Relaxed structures from a DFT study of a Ge dangling bond (backed by three Ge) near the interface of HfO2 on Ge(001)

They can include metastable forms and reference structures, such as a clean host or a free molecule. Learned potentials proposed many of the starting structures, and made any amorphous part.

A reaction's end (Ge88H5Hf37O87, net moment 1 μB), relaxed in r2SCAN:
217
Lattice="11.3521 0 0 0 11.3521 0 -0.0988 -0.4446 27.7928" pbc="T T T"
Ge 0.362 2.412 0.475
Ge 8.173 5.498 0.543
Ge 5.883 7.924 0.497
Ge 11.119 8.747 0.471
Ge 2.671 0.028 0.634
Ge 5.137 3.198 0.643
Ge 3.326 4.964 0.589
Ge 8.81 11.272 0.681
Ge 9.835 7.008 1.691
Ge 7.098 9.769 1.713
Ge 4.223 1.357 1.943
Ge 1.476 4.083 1.904
Ge 4.205 6.86 1.917
Ge 6.944 4.065 2.042
Ge 1.323 9.871 1.994
Ge 10.102 1.378 2.076
Ge 11.311 5.588 3.149
Ge 5.687 11.205 3.204
Ge 2.798 8.38 3.271
Ge 8.498 8.402 3.255
Ge 2.792 2.675 3.433
Ge 8.508 2.724 3.363
Ge 5.645 5.58 3.453
Ge 0.028 11.246 3.524
Ge 7.089 1.236 4.711
Ge 9.933 4.213 4.704
Ge 1.371 6.952 4.672
Ge 4.255 9.82 4.681
Ge 4.22 4.122 4.805
Ge 7.095 7.035 4.769
Ge 9.882 9.787 4.773
Ge 1.435 1.316 4.908
Ge 5.685 2.69 6.144
Ge 2.785 5.567 6.145
Ge -0.014 8.37 6.138
Ge 11.326 2.789 6.192
Ge 8.528 5.614 6.161
Ge 5.662 8.443 6.166
Ge 2.89 11.22 6.21
Ge 8.483 11.219 6.179
Ge 7.1 4.149 7.54
Ge 4.21 7 7.545
Ge 4.302 1.306 7.628
Ge 9.898 1.33 7.569
Ge 1.409 4.186 7.621
Ge 9.939 7.001 7.619
Ge 1.409 9.796 7.561
Ge 7.085 9.831 7.626
Ge -0.01 -0.102 8.95
Ge 5.647 5.572 8.929
Ge 2.864 2.759 9.005
Ge 8.513 2.768 8.996
Ge 0.006 5.603 9.04
Ge 2.804 8.392 9
Ge 8.541 8.445 9.041
Ge 5.718 -0.091 9.061
Ge 1.4 1.322 10.355
Ge 4.277 4.196 10.442
Ge 9.957 4.163 10.428
Ge 7.068 6.977 10.351
Ge 4.233 9.819 10.383
Ge 7.141 1.362 10.462
Ge 1.379 7.041 10.489
Ge 9.964 9.895 10.484
Ge 2.803 -0.1 11.751
Ge 0.019 2.705 11.83
Ge 8.488 5.588 11.775
Ge 5.664 8.397 11.768
Ge 8.642 0.056 11.924
Ge 5.73 2.786 11.864
Ge 2.797 5.585 11.85
Ge 0.002 8.491 11.964
Ge 4.183 1.351 13.126
Ge 7.09 9.929 13.081
Ge 4.24 6.985 13.235
Ge 7.372 4.003 13.296
Ge 1.384 4.151 13.258
Ge 9.876 6.987 13.254
Ge 1.481 9.947 13.364
Ge 10.079 1.428 13.509
Ge 5.944 5.616 14.316
Ge 5.521 -0.165 14.422
Ge 8.218 8.361 14.535
Ge 2.731 2.592 14.64
Ge 11.113 5.383 14.607
Ge 3.184 8.743 14.636
O 6.791 7.223 14.726
Ge 9.364 3.423 14.839
Ge 0.37 0.206 14.93
O 4.394 10.019 15.24
O 0.873 6.742 15.29
H 3.057 5.591 15.414
H 6.293 0.511 15.572
O 1.643 1.417 15.605
H 0.254 7.448 15.628
O 3.833 3.282 15.776
O 5.875 5.238 16.066
O 2.626 8.529 16.286
O 8.051 8.809 16.27
O 3.123 5.762 16.355
O 10.936 10.96 16.365
O 8.95 2.986 16.549
O 8.473 5.924 16.705
Hf 6.598 7.127 16.862
O 11.192 8.086 17.099
O 4.99 8.089 17.213
O 4.254 0.615 17.336
Hf 1.734 6.99 17.408
O 8.003 0.543 17.451
O 5.831 3.047 17.511
Hf 7.562 4.2 17.505
Hf 4.135 4.351 17.543
Hf 4.023 9.83 17.52
O 2.05 10.619 17.602
Hf 2.315 1.246 17.903
O 2.296 3.314 17.909
O 0.204 5.707 17.855
Hf 6.14 1.106 17.961
Hf 0.178 9.868 18.09
Hf 8.118 9.89 18.145
Hf 9.774 6.838 18.249
O 6.072 10.308 18.166
Hf 9.675 1.663 18.422
O 5.836 5.633 18.401
O 7.642 7.727 18.536
O 0.426 1.282 18.617
O 2.821 5.692 18.752
O 9.793 11.012 18.804
O 1.722 8.334 18.928
O 8.032 2.74 19.046
O 10.46 3.556 18.97
O 8.307 5.274 19.011
Hf 0.959 4.269 19.13
O 9.822 8.755 19.056
O 3.931 9.868 19.547
O 4.223 3.744 19.79
O 5.699 0.971 19.869
O 2.816 1.105 19.865
Hf 6.781 6.459 19.968
O 10.195 6.258 20.12
O 7.717 10.234 20.132
O 0.529 10.341 20.091
Hf 9.11 4.079 20.498
O 5.966 8.187 20.531
Hf 5.699 10.253 20.597
O 10.079 1.508 20.688
O 1.225 2.957 20.718
Hf 2.37 9.127 20.731
O 1.283 5.467 20.849
Hf 3.385 5.471 20.75
Hf 0.872 0.941 20.896
Hf 4.398 2.099 20.914
Hf 9.615 10.201 20.869
O 3.331 7.384 21.266
O 7.838 5.454 21.367
O 5.341 5.784 21.453
O 10.486 4.414 21.918
Hf 10.908 6.683 21.931
O 9.449 8.473 21.896
O 0.846 8.301 22.03
O 4.149 9.569 22.021
O 8.117 3.059 22.077
O 1.955 10.841 22.055
O 10.811 -0.3 22.346
O 5.383 0.335 22.256
O 8.308 0.085 22.417
O 3.04 4.409 22.448
Hf 5.117 7.763 22.405
O 3.157 1.756 22.459
O 5.32 3.112 22.529
Hf 0.99 3.975 22.505
Hf 9.495 1.662 22.71
Hf 6.747 4.497 22.783
O 6.697 9.208 22.78
O 0.324 1.984 23.032
Hf 3.598 -0.126 23.328
O 9.543 6.44 23.439
O 6.732 6.708 23.364
Hf 0.615 9.763 23.433
O 0.801 5.845 23.457
Hf 8.352 8.175 23.68
Hf 6.746 -0.243 23.786
Hf 3.742 3.228 23.938
O 2.485 9.707 24.225
O 4.563 7.478 24.327
O 10.355 8.953 24.439
O 9.64 3.405 24.457
O 1.708 3.657 24.535
O 9.698 0.948 24.684
O 7.107 1.544 24.745
O 7.366 4.607 24.697
O 4.841 4.712 24.726
O 4.965 10.491 24.68
O 2.889 1.374 24.855
O 8.04 9.91 24.892
Hf 0.887 1.69 25.023
O 0.429 -0.297 25.115
Hf 9.319 5.369 25.105
Hf 6.056 6.287 25.28
Hf 1.442 5.713 25.4
O 8.078 7.028 25.489
Hf 3.646 8.828 25.608
Hf 9.823 10.51 25.613
Hf 8.593 2.307 25.768
O 2.186 7.481 25.812
O 11.009 5.696 26.131
O 11.038 2.312 26.629
O 5.242 7.794 26.652
O 2.627 4.781 26.784
O 8.625 0.482 27
H 5.524 2.354 27.03
O 8.646 4.098 26.96
H 0.363 7.941 26.963
O 3.347 9.946 27.243
O 1.494 0.804 27.638
O 6.691 6.012 27.607
O 9.917 9.677 27.605

A reaction's end (Ge88H5Hf37O87, net moment 1 μB), relaxed in r2SCAN:
217
Lattice="11.3521 0 0 0 11.3521 0 -0.0988 -0.4446 27.7928" pbc="T T T"
Ge 11.088 8.809 0.437
Ge 0.406 2.455 0.471
Ge 8.191 5.517 0.53
Ge 5.893 7.94 0.493
Ge 2.695 0.055 0.609
Ge 5.153 3.231 0.642
Ge 3.343 4.999 0.614
Ge 8.766 11.338 0.683
Ge 9.851 7.036 1.671
Ge 7.1 9.791 1.717
Ge 4.244 1.38 1.933
Ge 1.506 4.102 1.927
Ge 4.231 6.884 1.933
Ge 6.963 4.093 2.04
Ge 1.318 9.908 1.962
Ge 10.123 1.408 2.053
Ge 11.33 5.616 3.141
Ge 2.805 8.416 3.249
Ge 8.515 8.421 3.247
Ge 5.697 11.224 3.206
Ge 2.822 2.691 3.443
Ge 8.536 2.753 3.351
Ge 5.672 5.601 3.462
Ge 0.037 11.273 3.512
Ge 7.121 1.255 4.699
Ge 9.956 4.237 4.696
Ge 1.398 6.973 4.662
Ge 4.265 9.839 4.676
Ge 4.252 4.138 4.812
Ge 7.122 7.054 4.773
Ge 9.902 9.805 4.767
Ge 1.454 1.329 4.905
Ge 5.721 2.701 6.141
Ge 2.819 5.589 6.145
Ge 0.013 8.384 6.125
Ge 0 2.811 6.185
Ge 8.558 5.633 6.161
Ge 5.681 8.462 6.159
Ge 2.909 11.234 6.207
Ge 8.505 11.237 6.179
Ge 7.134 4.162 7.536
Ge 4.336 1.311 7.619
Ge 9.931 1.344 7.565
Ge 1.444 4.198 7.616
Ge 4.247 7.018 7.555
Ge 9.974 7.017 7.616
Ge 1.438 9.799 7.554
Ge 7.105 9.841 7.626
Ge 0.022 -0.104 8.936
Ge 5.698 5.591 8.933
Ge 2.911 2.771 8.989
Ge 8.543 2.779 8.994
Ge 0.05 5.623 9.032
Ge 2.835 8.409 9.011
Ge 8.578 8.464 9.035
Ge 5.734 -0.092 9.068
Ge 1.46 1.299 10.321
Ge 4.319 4.213 10.43
Ge 10.005 4.175 10.406
Ge 7.133 6.987 10.363
Ge 4.257 9.821 10.422
Ge 7.169 1.358 10.45
Ge 1.416 7.054 10.503
Ge 10 9.905 10.49
Ge 2.827 -0.082 11.802
Ge 0.074 2.682 11.752
Ge 5.775 2.799 11.84
Ge 2.842 5.589 11.846
Ge 8.593 5.625 11.789
Ge 5.706 8.384 11.78
Ge 8.662 0.052 11.923
Ge 0.043 8.516 11.984
Ge 4.229 1.396 13.142
Ge 7.115 9.929 13.101
Ge 7.462 3.992 13.239
Ge 1.401 4.123 13.182
Ge 4.294 6.957 13.255
Ge 9.954 7.027 13.331
Ge 10.127 1.452 13.446
Ge 1.493 9.958 13.441
Ge 6.022 5.555 14.292
Ge 5.568 -0.122 14.424
Ge 2.735 2.624 14.642
Ge 11.253 5.394 14.608
Ge 8.226 8.347 14.559
Ge 3.269 8.75 14.644
O 6.841 7.161 14.723
Ge 9.462 3.448 14.771
Ge 0.333 0.279 14.988
O 4.406 10.094 15.233
O 1.161 6.255 15.459
H 6.325 0.547 15.586
O 1.645 1.456 15.613
H 3.129 5.611 15.615
H 0.375 8.545 15.767
O 3.743 3.285 15.88
O 6.051 5.102 16.034
O 2.766 8.491 16.301
O 8.018 8.731 16.296
O 10.836 -0.094 16.498
O 8.988 2.875 16.456
O 3.422 5.872 16.495
O 8.528 5.829 16.713
O 0.153 8.379 16.686
Hf 6.593 7.042 16.861
O 5.127 8.187 17.115
Hf 1.754 6.962 17.331
O 8.047 0.367 17.37
O 4.304 0.636 17.403
Hf 7.577 4.065 17.356
Hf 4.075 9.855 17.504
O 2.069 10.628 17.523
O 5.822 3.008 17.553
Hf 4.094 4.293 17.651
Hf 2.356 1.241 17.881
Hf 6.256 1.074 18.029
O 2.166 3.298 17.968
O 0.117 5.844 17.962
Hf 9.735 1.503 18.207
Hf 8.146 9.756 18.168
Hf 0.211 9.956 18.152
Hf 9.615 6.605 18.342
O 6.079 10.294 18.252
O 5.649 5.673 18.383
O 7.604 7.597 18.59
O 9.916 8.575 18.584
O 0.445 1.099 18.668
O 2.681 5.632 18.823
O 8.029 2.478 18.917
O 10.401 3.438 18.905
O 1.603 8.333 18.903
O 9.734 10.924 18.932
O 8.136 5.069 18.979
Hf 0.847 4.278 19.175
O 3.891 9.797 19.528
O 4.192 3.716 19.813
O 5.723 0.934 19.912
O 2.822 1.068 19.855
Hf 6.645 6.343 19.965
O 7.694 10.079 20.16
O 0.53 10.292 20.154
O 9.998 6.068 20.253
Hf 8.97 3.865 20.476
O 5.896 8.102 20.518
Hf 5.68 10.184 20.579
O 1.23 2.946 20.724
Hf 2.322 9.096 20.72
O 10.113 1.372 20.759
Hf 3.287 5.434 20.792
Hf 0.901 0.907 20.896
Hf 4.377 2.045 20.912
O 1.119 5.461 20.939
Hf 9.478 10.486 21.05
O 7.718 5.285 21.323
O 3.261 7.342 21.281
O 5.243 5.736 21.49
O 10.363 3.896 21.917
Hf 10.89 6.748 21.93
O 9.489 8.581 21.903
O 4.111 9.525 22.02
O 7.979 2.936 22.087
O 0.852 8.284 22.109
O 1.952 10.8 22.061
O 5.354 0.3 22.246
O 8.29 0.16 22.397
Hf 5.076 7.729 22.403
O 10.833 -0.242 22.49
O 3.116 1.723 22.458
O 5.261 3.08 22.504
O 2.964 4.387 22.476
Hf 0.931 3.916 22.561
O 6.675 9.202 22.724
Hf 9.611 1.835 22.79
Hf 6.679 4.441 22.815
O 0.385 1.976 23.215
Hf 3.589 -0.152 23.313
O 9.469 6.412 23.341
O 6.718 6.682 23.343
O 0.597 5.741 23.489
Hf 0.578 9.773 23.494
Hf 8.326 8.184 23.626
Hf 6.722 -0.221 23.767
Hf 3.751 3.207 23.941
O 4.555 7.462 24.333
O 2.431 9.802 24.317
O 9.56 3.385 24.439
O 10.309 8.967 24.478
O 1.757 3.671 24.598
O 4.96 10.421 24.649
O 9.417 0.96 24.672
O 7.367 4.552 24.738
O 4.882 4.704 24.656
O 6.821 1.577 24.778
O 3.029 1.389 24.901
O 7.965 9.887 24.865
Hf 9.326 5.368 25.065
O 0.314 -0.22 25.16
Hf 1.048 1.676 25.175
Hf 6.065 6.29 25.279
Hf 1.406 5.705 25.423
O 8.079 7.007 25.445
Hf 3.648 8.833 25.596
Hf 9.721 10.56 25.605
Hf 8.345 2.361 25.713
O 2.147 7.49 25.708
O 10.97 5.714 26.153
O 11.14 2.409 26.63
O 5.231 7.785 26.647
O 2.622 4.876 26.825
H 0.312 8.016 26.914
O 8.521 0.549 27.003
H 5.542 2.397 27.025
O 8.642 4.104 26.951
O 3.365 9.925 27.252
O 1.565 0.868 27.57
O 6.706 6.033 27.593
O 9.86 9.736 27.591

A reaction's end (Ge88H5Hf37O87, net moment 1 μB), relaxed in r2SCAN:
217
Lattice="11.3521 0 0 0 11.3521 0 -0.0988 -0.4446 27.7928" pbc="T T T"
Ge 11.064 8.831 0.409
Ge 0.388 2.488 0.469
Ge 8.18 5.53 0.509
Ge 5.878 7.967 0.49
Ge 8.738 0.022 0.648
Ge 2.695 0.067 0.584
Ge 5.126 3.252 0.661
Ge 3.32 5.025 0.686
Ge 9.829 7.053 1.653
Ge 7.077 9.822 1.704
Ge 4.211 1.396 1.94
Ge 4.22 6.923 1.949
Ge 1.301 9.927 1.931
Ge 10.09 1.434 2.035
Ge 1.472 4.112 1.964
Ge 6.947 4.123 2.032
Ge 11.286 5.636 3.15
Ge 2.766 8.439 3.246
Ge 8.483 8.44 3.228
Ge 5.664 11.241 3.203
Ge 8.5 2.772 3.344
Ge 2.782 2.689 3.458
Ge 5.649 5.619 3.461
Ge 0.001 11.284 3.478
Ge 7.073 1.288 4.688
Ge 9.901 4.257 4.704
Ge 1.351 7.004 4.657
Ge 9.863 9.827 4.745
Ge 4.218 9.864 4.674
Ge 4.211 4.16 4.8
Ge 7.084 7.08 4.762
Ge 1.395 1.331 4.897
Ge 8.462 -0.085 6.146
Ge 5.665 2.722 6.139
Ge 2.763 5.607 6.123
Ge 11.307 8.408 6.123
Ge 5.625 8.472 6.144
Ge 11.288 2.813 6.176
Ge 8.49 5.65 6.165
Ge 2.842 11.242 6.208
Ge 7.059 4.184 7.548
Ge 4.175 7.035 7.538
Ge 4.257 1.34 7.603
Ge 9.861 1.36 7.569
Ge 1.375 4.219 7.582
Ge 9.911 7.033 7.605
Ge 1.367 9.82 7.567
Ge 7.05 9.882 7.571
Ge 5.59 5.598 8.938
Ge 5.658 -0.082 9.016
Ge 11.3 -0.079 8.961
Ge 2.8 2.783 8.973
Ge 8.476 2.803 8.998
Ge -0.029 5.613 9.018
Ge 2.757 8.409 9.003
Ge 8.495 8.497 8.983
Ge 7.024 7.057 10.291
Ge 1.358 1.359 10.359
Ge 7.067 1.368 10.402
Ge 4.162 4.226 10.428
Ge 9.936 4.186 10.435
Ge 4.185 9.846 10.373
Ge 1.332 7.033 10.482
Ge 9.91 9.894 10.469
Ge 2.767 -0.061 11.749
Ge 8.497 5.724 11.689
Ge 5.586 8.395 11.746
Ge 5.606 2.772 11.77
Ge 8.534 0.036 11.86
Ge -0.013 2.72 11.875
Ge 2.685 5.576 11.913
Ge -0.039 8.472 11.954
Ge 7.216 4.131 12.989
Ge 7.004 9.927 13.048
Ge 4.122 1.387 13.171
Ge 4.179 6.975 13.236
Ge 9.864 7.015 13.339
Ge 1.47 9.907 13.317
Ge 9.983 1.325 13.425
Ge 1.255 4.2 13.419
Ge 5.886 5.627 14.285
Ge 5.48 -0.156 14.428
Ge 8.945 3.283 14.489
Ge 8.159 8.384 14.505
Ge 3.173 8.729 14.629
Ge 2.585 2.546 14.709
Ge 10.668 5.128 14.675
O 6.763 7.21 14.673
Ge 0.225 0.013 14.884
O 4.347 10.024 15.225
O 1.405 1.334 15.525
H 6.297 0.492 15.559
O 8.091 3.053 15.992
O 5.838 5.201 16.003
O 3.479 2.792 16.174
O 2.582 8.428 16.229
O 7.98 8.807 16.225
H 0.171 2.138 16.281
O 2.994 5.591 16.365
O 10.905 10.742 16.355
O 10.664 2.5 16.621
O 8.481 5.917 16.641
Hf 6.582 7.109 16.824
H 10.87 3.38 16.989
O 0.013 7.862 16.998
O 4.974 8.073 17.147
O 4.363 0.528 17.368
Hf 1.806 6.863 17.397
O 8.131 0.453 17.459
Hf 7.359 4.173 17.455
Hf 4.046 9.809 17.549
O 2.11 10.628 17.547
O 5.665 3.016 17.602
Hf 3.91 4.351 17.597
O 0.232 5.505 17.729
Hf 2.474 1.279 17.818
Hf 6.267 1.107 17.971
Hf 9.844 6.665 18.111
Hf 0.269 9.675 18.073
Hf 8.192 9.79 18.146
O 2.129 3.304 18.159
O 6.127 10.277 18.211
O 5.816 5.618 18.357
Hf 9.795 1.493 18.467
O 7.597 7.692 18.497
O 0.553 1.101 18.666
O 9.863 8.569 18.787
O 8.045 2.659 18.853
O 8.32 5.222 18.938
O 2.736 5.652 18.92
O 1.822 8.281 18.901
O 9.877 10.854 18.872
O 10.477 3.433 19.021
Hf 0.863 4.35 19.351
O 3.954 9.845 19.563
O 2.931 1.11 19.811
O 5.796 0.966 19.868
O 4.237 3.75 19.9
Hf 6.796 6.433 19.911
O 10.364 6.053 20.076
O 0.594 10.176 20.098
O 7.766 10.153 20.129
Hf 9.073 3.999 20.432
O 5.975 8.151 20.501
O 10.11 1.356 20.636
Hf 5.755 10.228 20.556
Hf 0.994 0.859 20.715
Hf 2.418 9.079 20.75
O 1.268 2.893 20.828
Hf 4.478 2.076 20.934
Hf 3.418 5.411 20.88
Hf 9.591 10.375 20.971
O 1.281 5.462 21.075
O 7.906 5.464 21.312
O 3.373 7.346 21.318
O 5.397 5.764 21.463
O 10.464 3.981 21.9
Hf 10.98 6.705 21.921
O 9.55 8.534 21.884
O 8.067 3.004 21.996
O 4.193 9.546 22.031
O 2.028 10.82 22.005
O 0.909 8.273 22.143
O 5.443 0.323 22.219
O 10.91 -0.178 22.39
O 8.376 0.134 22.358
Hf 5.181 7.758 22.394
O 3.237 1.751 22.492
O 5.361 3.167 22.545
Hf 1.023 3.888 22.64
O 3.058 4.413 22.588
Hf 9.665 1.817 22.73
Hf 6.82 4.509 22.733
O 6.767 9.207 22.717
Hf 3.66 -0.131 23.297
O 0.359 2.029 23.361
O 9.537 6.418 23.351
O 6.773 6.687 23.371
O 0.63 5.716 23.542
Hf 0.619 9.833 23.457
Hf 8.394 8.181 23.641
Hf 6.814 -0.21 23.736
Hf 3.866 3.211 24.018
O 4.602 7.475 24.318
O 2.457 9.854 24.302
O 9.534 3.388 24.398
O 10.339 9.027 24.437
O 9.323 0.957 24.613
O 5.019 10.418 24.617
O 6.747 1.601 24.743
O 1.854 3.673 24.681
O 7.366 4.546 24.698
O 3.105 1.385 24.93
O 4.836 4.716 24.914
O 7.987 9.869 24.887
O 0.312 -0.176 25.138
Hf 9.369 5.37 25.062
Hf 1.128 1.699 25.228
Hf 6.072 6.289 25.292
Hf 1.44 5.722 25.453
O 8.134 6.987 25.465
Hf 8.282 2.406 25.636
Hf 3.684 8.858 25.559
Hf 9.732 10.605 25.584
O 2.187 7.516 25.697
O 10.988 5.731 26.171
O 11.151 2.445 26.63
O 5.243 7.816 26.644
O 8.616 4.111 26.934
O 2.539 4.935 26.945
H 0.282 8.04 26.881
O 8.507 0.582 26.975
H 5.495 2.41 27.042
O 3.381 9.954 27.23
O 1.561 0.898 27.574
O 6.694 6.058 27.605
O 9.848 9.77 27.584

A reaction's end (Ge88H5Hf37O87, net moment 1 μB), relaxed in r2SCAN:
217
Lattice="11.3521 0 0 0 11.3521 0 -0.0988 -0.4446 27.7928" pbc="T T T"
Ge 11.05 8.826 0.413
Ge 0.405 2.463 0.456
Ge 8.158 5.509 0.529
Ge 5.865 7.95 0.499
Ge 8.728 0.025 0.642
Ge 2.692 0.051 0.591
Ge 5.14 3.228 0.677
Ge 3.338 4.997 0.674
Ge 9.819 7.043 1.658
Ge 7.08 9.806 1.704
Ge 4.213 1.375 1.949
Ge 1.301 9.905 1.938
Ge 10.095 1.424 2.03
Ge 1.482 4.093 1.95
Ge 4.213 6.898 1.957
Ge 6.946 4.099 2.062
Ge 11.291 5.616 3.138
Ge 8.482 8.427 3.24
Ge 5.668 11.218 3.21
Ge 2.765 8.416 3.259
Ge 8.511 2.75 3.361
Ge 2.788 2.678 3.463
Ge 5.646 5.604 3.479
Ge 0.003 11.269 3.482
Ge 7.082 1.258 4.703
Ge 9.917 4.243 4.707
Ge 1.355 6.972 4.665
Ge 4.227 9.841 4.683
Ge 4.215 4.139 4.821
Ge 7.089 7.063 4.779
Ge 9.87 9.81 4.758
Ge 1.403 1.315 4.904
Ge 2.775 5.589 6.15
Ge 11.314 8.378 6.129
Ge 5.678 2.701 6.153
Ge 11.302 2.801 6.185
Ge 8.504 5.628 6.172
Ge 5.631 8.454 6.166
Ge 2.852 11.222 6.214
Ge 8.47 11.243 6.173
Ge 4.27 1.316 7.616
Ge 9.879 1.35 7.579
Ge 1.385 4.199 7.608
Ge 7.078 4.161 7.56
Ge 4.197 7.011 7.572
Ge 9.919 7.008 7.622
Ge 1.382 9.787 7.564
Ge 7.062 9.848 7.607
Ge 11.314 -0.114 8.943
Ge 5.671 -0.099 9.043
Ge 2.821 2.763 8.99
Ge 8.499 2.791 9.018
Ge -0.023 5.593 9.046
Ge 5.636 5.581 8.968
Ge 2.763 8.385 9.023
Ge 8.506 8.454 9.022
Ge 1.376 1.309 10.34
Ge 7.098 1.352 10.424
Ge 4.199 4.207 10.44
Ge 7.091 6.988 10.379
Ge 4.199 9.815 10.393
Ge 9.945 4.17 10.479
Ge 1.327 7.028 10.513
Ge 9.94 9.866 10.47
Ge 2.779 -0.082 11.762
Ge 0.004 2.657 11.844
Ge 5.653 2.766 11.797
Ge 5.613 8.363 11.761
Ge 8.562 -0.009 11.864
Ge 2.699 5.55 11.902
Ge 8.602 5.712 11.854
Ge 11.287 8.443 12.002
Ge 7.22 4.117 13.094
Ge 7.049 9.876 13.069
Ge 4.182 1.349 13.158
Ge 4.162 6.974 13.238
Ge 1.422 9.94 13.33
Ge 9.979 1.313 13.426
Ge 1.297 4.108 13.351
Ge 10.022 6.956 13.583
Ge 5.863 5.649 14.319
Ge 5.523 -0.192 14.426
Ge 8.203 8.345 14.548
Ge 8.957 3.227 14.551
Ge 3.163 8.775 14.582
Ge 2.632 2.491 14.659
O 6.748 7.222 14.733
Ge 0.223 0.093 14.93
Ge 10.837 4.79 14.876
O 4.385 10.002 15.244
O 1.557 1.238 15.512
H 6.306 0.484 15.575
O 5.815 5.208 16.049
O 3.465 2.836 16.16
O 11.283 3.564 16.238
O 2.568 8.487 16.193
O 8.472 2.978 16.252
O 7.977 8.815 16.27
O 2.975 5.635 16.364
O 10.832 10.894 16.42
H 0.816 3.746 16.6
O 8.445 5.936 16.692
Hf 6.552 7.125 16.866
O -0.032 7.997 17.049
O 4.91 8.036 17.246
O 4.292 0.548 17.35
Hf 1.827 6.96 17.382
O 8.077 0.476 17.488
O 5.715 3.029 17.548
Hf 7.43 4.195 17.482
Hf 3.983 9.802 17.541
O 2.064 10.668 17.525
Hf 3.939 4.39 17.551
Hf 2.394 1.342 17.697
H 10.566 3.807 17.739
O 0.263 5.69 17.795
Hf 6.175 1.101 17.926
O 2.111 3.381 18.115
Hf 0.257 9.785 18.065
Hf 8.137 9.828 18.145
Hf 9.83 6.788 18.15
O 6.087 10.273 18.163
O 5.845 5.626 18.406
Hf 9.688 1.505 18.465
O 7.625 7.707 18.526
O 0.462 1.167 18.588
O 10.507 3.539 18.703
O 8.054 2.715 18.938
O 2.756 5.692 18.91
O 1.903 8.342 18.869
O 9.847 8.668 18.944
O 8.358 5.237 18.983
O 9.81 10.94 18.987
Hf 0.945 4.51 19.345
O 3.927 9.919 19.568
O 5.743 0.968 19.836
O 2.848 1.176 19.756
O 4.228 3.766 19.846
Hf 6.825 6.445 19.947
O 10.409 6.102 20.034
O 0.661 10.236 20.037
O 7.696 10.127 20.126
Hf 9.121 4.003 20.46
O 5.955 8.155 20.513
Hf 0.959 0.921 20.637
O 10.055 1.769 20.578
Hf 5.701 10.239 20.564
Hf 2.409 9.1 20.745
O 1.19 2.979 20.757
Hf 4.432 2.093 20.88
Hf 3.469 5.444 20.868
Hf 9.52 10.148 20.953
O 1.36 5.539 21.071
O 7.921 5.428 21.342
O 3.38 7.369 21.325
O 5.421 5.774 21.484
O 10.528 4.333 21.871
Hf 10.946 6.637 21.946
O 9.445 8.371 21.864
O 4.172 9.553 22.033
O 1.992 10.866 22
O 8.129 3.028 22.052
O 0.832 8.32 22.093
O 10.845 -0.151 22.195
O 5.437 0.31 22.219
O 8.359 0.054 22.308
Hf 5.18 7.763 22.418
O 3.218 1.755 22.451
O 5.373 3.146 22.486
O 3.083 4.386 22.534
Hf 1.042 3.931 22.609
Hf 9.606 1.709 22.693
Hf 6.812 4.494 22.762
O 6.755 9.171 22.765
Hf 3.642 -0.128 23.291
O 0.304 2.06 23.278
O 6.768 6.654 23.405
Hf 0.607 9.891 23.389
O 0.729 5.76 23.543
O 9.566 6.397 23.455
Hf 8.371 8.127 23.713
Hf 6.797 -0.239 23.758
Hf 3.875 3.181 23.974
O 4.585 7.458 24.329
O 2.425 9.826 24.274
O 9.542 3.347 24.426
O 10.307 9.074 24.356
O 9.196 0.902 24.572
O 1.862 3.66 24.627
O 5 10.412 24.61
O 6.667 1.6 24.719
O 7.362 4.488 24.732
O 4.852 4.697 24.832
O 3.078 1.366 24.886
O 7.952 9.83 24.934
O 0.256 -0.128 25.041
Hf 9.365 5.313 25.129
Hf 1.098 1.73 25.17
Hf 6.05 6.266 25.321
Hf 1.468 5.715 25.463
O 8.113 6.949 25.508
Hf 8.212 2.408 25.614
Hf 3.664 8.852 25.567
Hf 9.704 10.598 25.577
O 2.189 7.508 25.756
O 11.016 5.685 26.178
O 11.186 2.443 26.612
O 5.228 7.8 26.647
O 2.614 4.873 26.895
H 0.253 8.032 26.878
O 8.491 0.589 26.963
O 8.604 4.079 26.954
H 5.519 2.399 27.055
O 3.382 9.957 27.218
O 1.546 0.849 27.554
O 6.66 6.019 27.607
O 9.845 9.776 27.567
